Computed values

HISS run on a-In-Ga-O (In:Ga = 1:5) containing an H_i defect, electron chemical potential at the CBM, 32 sampled sites that can bind excess electrons (remark: a learned potential made the glass) finished: fraction of sites with stable charge state +1 = 56 %, fraction of sites with stable charge state -1 = 44 %
r2SCAN + spin-orbit coupling run on CoGa5Lu in P4/mmm, relaxed using the r2SCAN functional finished: vF (Fermi-surface average) = 7.82 ×10⁵ m/s
HSE06 (relaxed in HSE06) run on water interstitial (H2O or 2 OH) in a-InGaZnO4 (low density, 4.75 g cm⁻³), at a site beside a void where it rests at charge 0 as two hydroxyls, with O bonded to In at 2.08 Å, In at 2.10 Å, and O bonded to In at 2.03 Å, Fermi level at the conduction band minimum, against water vapour (remark: a learned potential made the glass; not checked against measurements, and a related check on crystals missed; without dispersion; one site in one model) finished: energy of formation for charge state 0 = -1.65 eV
harmonic transition-state theory on rev-vdW-DF2 run on Ru(c-C(CHCH3)CHCHCHCHCH)(CH2CHCHCH2)* → Ru(CH2CHCHCH2)* + c-C(CHCH3)CHCHCHCHCH* on Ru(0001) (remark: this method missed its lab check on barriers; the saddle has no imaginary mode on a rigid slab; the barrier may be too low, as DFT didn't follow the whole path) finished: log10 of the rate constant of the forward reaction in s⁻¹ at 200 °C = 8.2, log10 of the rate constant of the forward reaction in s⁻¹ at 300 °C = 9.1, log10 of the rate constant of the forward reaction in s⁻¹ at 400 °C = 9.7, log10 of the site-normalized backward rate constant in s⁻¹ at unit coverages, 300 °C = 5.8
PBE0-D3(BJ)//ωB97X-D3(BJ) run on the gas-phase dissociative electron attachment e⁻ + Ti(NCO)(OMe)3 → Ti(NCO)(OMe)2 + OCH3⁻ (remark: not checked against measurements) finished: thermodynamic energy threshold E_thr at 0 K = 2.49 eV
PBEsol ΔSCF on r2SCAN geometries run on sinoite (N2OSi2), B_Si-P_Si, charge 0, atom: B with 3 N at 1.48 to 1.49 Å, part of the defect (remark: such values missed their lab check, which had only other elements) finished: B 1s BE shift referenced to the boron-on-silicon defect with charge -1 = 0.23 eV
rev-vdW-DF2 run on HNEt2 adsorbed on bare TiN(100), molecular adsorption, coverage 0.86 nm⁻² finished: minimum N-Ti distance between adsorbate N and surface Ti = 2.38 Å
HSE06 run on α-quartz O2Si in P3221, N_i, total magnetic moment 0 μB for q = +1 and 1 μB for q = 0 (remark: such values missed their lab check) finished: Franck–Condon relaxation energy in charge state +1 after a vertical transition from charge state 0 = 1.54 eV, SHR in charge state +1, from the geometry of charge state 0 = 25, effective phonon energy ħΩ in charge state +1, along the +1/0 configuration coordinate = 55 meV, Franck–Condon relaxation energy in charge state 0 after a vertical transition from charge state +1 = 1.62 eV, SHR in charge state 0, from the geometry of charge state +1 = 25, effective phonon energy ħΩ in charge state 0, along the +1/0 configuration coordinate = 58 meV
r2SCAN+rVV10 run on isolated slab with 6 metal-atom layers built from bulk ferroelectric Pca21 ZrO2 in the (100) orientation, polar axis along c, 3 H2O adsorbed on each surface per 26 Å² cell (remark: not checked against measurements; some molecules are loosely bound and turn easily; sensitive to the arrangement of H; the k-mesh can miss a band edge) finished: electron affinity χ referenced to the bulk CBM on the side with the higher vacuum level = 2.19 eV, electron affinity from the bulk CBM at the surface with the lower vacuum level = 2.14 eV
transition-state theory on r2SCAN+rVV10 run on amorphous Al2O3 with 7.2×10¹⁴ OH/cm², reaction O-H* + SiMe3(OMe) → O-SiMe3* + MeOH (SiMe3(OMe) = methoxytrimethylsilane), 1.11 nm² periodic slab, gas held at 10 Pa (remark: this method missed its lab check on sticking probabilities; crowded by its periodic images; one patch of a glass that a learned potential made; the slab has a lower form) finished: kB T² d ln k/dT for the reaction from the adsorbed state at 250 °C = 1.31 eV, log10 of the pre-exponential factor for the reaction from the adsorbed state in s⁻¹ at 250 °C = 12.7, base-10 logarithm of the unimolecular rate constant from the adsorbed state in s⁻¹ at 250 °C = 0.0, log10 of the rate constant of the reverse reaction in s⁻¹ at 250 °C = 6.1, lg of the reactive collision probability at the surface at 250 °C = -8.8
HSE06 + Boltzmann transport with a constant relaxation time run on FKNb4O5 in P4/mmm, relaxed using the r2SCAN functional (remark: the same calculation in r2SCAN missed its lab check on Hall coefficients for a constant mean free path; a component's sign depends on the scattering that is assumed; so anisotropic that a polycrystal's value can lie far from the mean) finished: ordinary Hall coefficient R0 at 295 K in a weak field parallel to a (negative for electron-like carriers) = -9.89 ×10⁻¹⁰ m³/C, weak-field ordinary Hall constant at 295 K for a c-axis field (positive if hole-like) = 5.36 ×10⁻¹⁰ m³/C, ordinary ⟨RH⟩ (295 K, B → 0, orientation average) = -4.81 ×10⁻¹⁰ m³/C
HISS run on an O vacancy with added Cl near the interface of amorphous Al2O3 on amorphous InGaZnO4, 5.1 Å into the amorphous Al2O3 from interface 1 (remark: one site in one model; not checked against measurements) finished: Eb(Cl) at constant q = +1 (vs. free Cl atom, Eb > 0 means bound) = 4.10 eV
r²SCAN run on amorphous In-Ga-Zn oxide (In:Ga:Zn = 1:2:1), O atom (bonded to 2 Ga and 1 Zn; 2.89 Å from the defect) at an O vacancy holding two H (charge +2; as one H on metal and a hydroxyl; the missing O was bonded to 1 Ga and 3 Zn; nearest metals Zn at 1.8 Å, Zn at 1.9 Å, Zn at 2.1 Å, Ga at 2.4 Å and In at 3.4 Å) (remark: not checked against measurements; a learned potential made the glass; without the cell's charged background, about 0.2 eV higher per unit of positive charge; with the core hole its sign may differ) finished: O 1s XPS binding energy shift (initial-state approximation) referenced to the mean of all O sites in the defect-free film = 0.10 eV, O 1s binding energy shift in the initial-state approximation, relative to the same atom without the defect = 0.10 eV
B2GP-PLYP-D3(BJ)//ωB97X-D3(BJ) run on electron-induced dipolar dissociation of gaseous CrOBr into O⁻ and CrBr⁺ (remark: not checked against measurements; spin-contaminated) finished: thermodynamic energy threshold E_thr at 0 K = 11.31 eV
HISS run on V_O with added N near the a-HfO2/a-InGaZn4O7 interface, 1.8 Å from interface 1 on the amorphous InGaZn4O7 side (remark: one site in one model; a lower structure may be missing; not checked against measurements) finished: N binding energy with EF at the conduction band edge of a-InGaZn4O7 (free-atom reference, positive = bound) = 3.71 eV
CCSD(T)//ωB97X-D3(BJ) run on the gas-phase dissociative ionization e⁻ + SnF3I → SnF3 + I⁺ + 2 e⁻ (remark: not checked against measurements) finished: thermodynamic energy threshold E_thr at 0 K = 12.78 eV